{"compound": "monoclinic LiNiO₂ (lithium nickel dioxide)", "space_group": "P2₁/c, No. 14", "method": "r²SCAN+U", "remark": "the crystal is unstable", "ΔE for O₂ release [eV per molecule]": 2.06}